DFT results

formula, symmetry, system, method, remark, result
Co-Pd compound CoPd3, #129, -, BEEF-vdW, -, electronic density of states near the Fermi level (within about 0.2 eV) 1.363 states/eV per atom; spin polarisation near the Fermi level -36.38 %
Yb6O6SeS2, P-31m, -, MACE-MPA-0 (machine-learned potential), doubtful: it relaxed to a cell whose proportions differ from the given one's by over 8%, cell volume per atom 18 Å3/atom
HfMoS2Te2, P-6m2, -, optPBE-vdW, -, formation enthalpy -0.6 eV atom⁻¹
barium hexafluorostannate, #225, (111) in-plane biaxial strain of +1.6%, PET-MAD-S 1.6+D3(BJ) (machine-learned potential), -, E_strained − E_unstrained 0.696 meV per atom; average in-plane stress (tensile positive) 0.293 GPa